DFT results

Ni3Pd intermetallic (P-6m2, No. 187); r²SCAN; average DOS within approximately ±0.2 eV of the Fermi level: 1.748 states/eV per atom; average electron speed at the Fermi level: 2.147 10⁵ m/s; spin polarization ratio near the Fermi energy: -82.00 %; largest single-site spin moment (m_max): 0.917 μ_B
Ba2AlTaO6 (barium aluminum tantalum oxide) (P4/mmm, No. 123), ε_biax = +2% in the (001) plane; GW (G0W0@PBE); theoretical minimum vertical band gap: 2.688 eV